{"compound": "MoOCl4 adsorbed on non-crystalline SiO2 after drying, with strained, exposed Si atoms and 1.4 free OH per square nanometre", "system": "coverage 0.69 per nm², reacted: its Mo on 1 O, its O on 1 Si, inserted into a surface bond, and in the surface 1 Si-O bond opened", "method": "RPBE-D3//r²SCAN+rVV10", "remark": "the same calculation in r2SCAN+rVV10 missed its lab check; one small patch, and a learned potential made the glass; the surface is metastable, as it has a lower form; other products may be lower", "reactive adsorption energy from the gas (negative if exothermic) [eV]": -1.10}
{"compound": "SiH2 on the Si(100)-(2×1):Cl surface, one Cl on every dimer atom", "system": "coverage 0.85 per nm², reacted: SiH2Cl (with Cl from the surface, on Si)", "method": "rev-vdW-DF2//r²SCAN+rVV10", "remark": "not checked against measurements; other products may be lower", "reactive adsorption energy from the gas (negative if exothermic) [eV]": -2.68}
{"compound": "acetylacetone (enol) adsorbed on bare cubic TaN(100), distorted", "system": "coverage 0.65 per nm², reacted: split into C5H7O (on Ta) and OH (on Ta), 1 C-O bond opened", "method": "r²SCAN+rVV10", "remark": "this method missed its lab check; the thin slab distorts; the surface is metastable, as it has a lower form; other products may be lower", "reactive adsorption energy from the gas (negative if exothermic) [eV]": -4.14}
{"compound": "SiHMe3 adsorbed on bare bixbyite In2O3(111)", "system": "coverage 0.56 per nm², reacted: split into SiC3H9 (on O) and H (on O), 1 Si-H bond opened", "method": "RPBE-D3//r²SCAN+rVV10", "remark": "not checked against measurements; electrons probably enter the slab's conduction band, so it's sensitive to the cell and method; other products may be lower", "reactive adsorption energy from the gas (negative if exothermic) [eV]": -3.04}